First-principles data

Mo (110), bare, reaction [C4H7O]* + Mo(PhEt)2 → [C4H7O]Mo(PhEt)* + PhEt (Mo(PhEt)2 = bis(ethylbenzene)molybdenum) at a full inhibitor layer of butanal (bound by butanal → C4H7O* + ½ H2; 5.9 per nm²), 1.54 nm² cell by r2SCAN+rVV10 (remark: not checked against measurements; a product has no bond to the surface, and might desorb; the separated products may be too high) => ΔE_rxn (separated reactants → separated products) 2.09 eV
surface reaction CHCHC(O)CHC* + O* ⟶ CCHC(O)CHC* + OH* on the Ru(0001) slab by rev-vdW-DF2 (remark: not checked against measurements) => ΔE_rxn (species adsorbed separately) 0.45 eV